Within r2SCAN+D3(BJ), sulfur mononitride [P21/c, no. 14] (at 1.5 GPa) (remark: doubtful: a label or description may not fit the structure that was computed) is found to have a theoretical lowest direct band-gap energy E_dir of 2.529 eV.

Within HISS, CaGa2S2Te2 [C2] is found to have a theoretical lowest direct band-gap energy E_dir of 3.725 eV, a direction-averaged hole mass m_h (harmonic mean) of 0.504 m0, a G_H of 16.42 GPa, an isotropic Young's modulus in the Voigt–Reuss–Hill (VRH) scheme of 42.23 GPa, a Hill-averaged Poisson ratio of 0.286 and a longitudinal sound speed in the polycrystalline material of 3.660 km/s.

SrSe2 [C2/c, no. 15] was studied in r²SCAN, where its theoretical lowest direct band-gap energy E_dir equals 0.906 eV.

Al4GaAs5 [Cm, no. 8] was studied in HSE06, where its theoretical lowest direct band-gap energy E_dir equals 2.514 eV.

KYSe2 [P-3m1, no. 164] was studied in LDA, where its theoretical lowest direct band-gap energy E_dir equals 2.230 eV.

LiZrPtIn [F-43m] was studied in PBEsol+SOC, where its theoretical lowest direct band-gap energy E_dir equals 1.484 eV.

ZrSrN2 [P4/nmm, no. 129] was studied in evGW0@r2SCAN, where its theoretical lowest direct band-gap energy E_dir equals 2.395 eV.

zirconium(IV) nitride [R-3m, no. 166] (+0.8% biaxial strain in the (0001) plane) was studied in mBJ, where its theoretical lowest direct band-gap energy E_dir equals 1.591 eV. As measured, unstrained Zr3N4 (cubic Th3P4 type, I-43d) has a band gap of 1.6 eV (direct; spectroscopy combined with theory, soft X-ray spectroscopy).